Calculations on the reaction SbH3(g) → SbH2* + H* (dissociative adsorption) at the two atoms of one dimer (bare Ge and bare Ge) on otherwise H-terminated Ge(001)-(2×1) (lateral cell area of 2.56 nm²) with HSE06-D3(BJ)//r2SCAN+rVV10 with a ωB97M-V cluster correction (remark: r2SCAN+rVV10 missed its lab check on barriers) yield a transition-state energy relative to the adsorbed state of 0.76 eV, a saddle-point energy relative to the separated reactants of -0.11 eV and a ΔE‡_rev of 2.12 eV.

With RPBE//r2SCAN+rVV10, we obtain for the reaction SiH2CH3* → SiH* + CH4(g) (elimination from an adsorbed fragment; the group's CH3 leaves with one of its own H atoms) at two bonded surface atoms (Ge-SiH2CH3 and Ge-H) on otherwise hydrogen-terminated Si(110) surface (lateral cell area of 1.25 nm²) (remark: not checked against measurements) an E_act, measured from the start of the reaction coordinate of 2.62 eV and a reverse activation energy from the adsorbed products of 1.13 eV.

Calculations on the reaction Ru(C6H6)(chd) → Ru(C6H6)* + chd (with further changes of bonds; Ru(C6H6)(chd) = (benzene)(1,3-cyclohexadiene)ruthenium) on OH-terminated amorphous SiO2 (4.1 OH nm⁻²) (slab cell with a surface area of 1.45 nm²) with HSE06-D3(BJ)//r2SCAN+rVV10 (remark: r2SCAN+rVV10 missed its lab check on barriers; a lower path may exist; one patch of a glass that a learned potential made; other bonds change too; the products lie above the transition state; the slab has a lower form) yield a ΔE‡ (from the adsorbed state) of 1.91 eV and an E_TS − E(separated reactants) of 0.72 eV.

Calculations on the reaction N-H* + GaEt3 → N-GaEt2* + C2H6 (first ligand exchange) on β-Si3N4(0001) surface with 6.0 NH2/nm² and 6.0 NH/nm² (lateral cell area of 1.50 nm²) with rev-vdW-DF2//r2SCAN+rVV10 (remark: r2SCAN+rVV10 missed its lab check on barriers) yield a transition-state energy relative to the adsorbed state of 1.29 eV, a saddle-point energy relative to the separated reactants of 0.30 eV, a reverse activation energy from the adsorbed products of 1.43 eV and an overall barrier height, largest energy difference between any state and a later, higher one, counting desorption of 1.29 eV.

With r2SCAN+rVV10, we obtain for the etch step (*Si)2(*SiCl)SiCl + HF(g) → (*Si)2SiClF + *SiHCl (HF breaking the Si-Si dimer bond) on Cl-terminated Si(100)-(2×1) (one Cl per dimer atom) (1.18 nm² slab model) (remark: this method missed its lab check on barriers) an intrinsic activation barrier (referenced to the adsorbed reactants) of 1.65 eV, a relative TS energy (separated reactants = 0) of 1.48 eV and a backward activation energy E_a,b of 2.09 eV.

With r2SCAN+rVV10, we obtain for the etch step CH3Cl(g) → CH3 (on 1 O) + Cl (on 2 Hf) (CH3Cl breaking its C-Cl bond) on bare monoclinic HfO2(001) (1.06 nm² cell) (remark: not checked against measurements; the surface is metastable, as it has a lower form) a ΔE‡ relative to the adsorbed state of 1.72 eV, a transition-state energy vs. reactants at infinite separation of 0.79 eV and an activation barrier in the reverse direction of 2.89 eV.

Calculations on the reaction C2H3O2* + NH3 → AcOH + NH2* at a full inhibitor layer of acetic acid (bound by AcOH → C2H3O2* + ½ H2; 7.6 per nm²) on bare ruthenium(0001) (slab cell with a surface area of 1.57 nm²) with rev-vdW-DF2//r2SCAN+rVV10 (remark: r2SCAN+rVV10 missed its lab check on layers' densities and losses; includes a rearrangement of the surface) yield a ΔE‡ (from the adsorbed state) of 1.39 eV.

With rev-vdW-DF2//r2SCAN+rVV10, we obtain for the reaction O-H* + MoO2Cl2 → O-MoOCl2(OH)* on OH-terminated amorphous InGaZnO4 (6.9 OH nm⁻²) (slab cell with a surface area of 1.16 nm²) (remark: r2SCAN+rVV10 missed its lab check on barriers; a lower path may exist; one patch of a glass that a learned potential made; the adsorbed molecule has a nearly broken bond; the slab has a lower form) a ΔE‡ (from the adsorbed state) of 0.72 eV.